Computed values

crystal & system & method & remark & result \\
\hline
organosilicate glass (SiCOH) with one methyl group to three Si (modelled as Si30C10O55H30) & reaction Si-O + H2O → Si-OH + H-O of one molecule with one Si-O bond, mean over 3 typical bonds & PBE0-D3(BJ) on r2SCAN+rVV10 geometries & the same calculation in r2SCAN+rVV10 missed its lab check on reaction energies; the glass is a bond-switching model & net reaction energy E$_{rxn}$ (reference: molecule in vacuum and empty glass matrix, negative values favorable) 0.33 eV \\
Rh(111) with a terrace F density of 1.0 per nm² & etch step *Rh + *F → RhF(g) (the Rh is an adatom, and takes F from the terrace), 0.99 nm² cell & rev-vdW-DF2//r2SCAN+rVV10 & not checked against measurements; its electronic state is in doubt; r2SCAN+rVV10's magnetism here may be an artefact; the open-shell product is less sure & overall reaction energy to the desorbed products 3.82 eV; desorption energy of the gaseous reaction product 3.97 eV; ΔE$_{des}$ of the volatile product from its most stable adsorbed configuration located 4.46 eV \\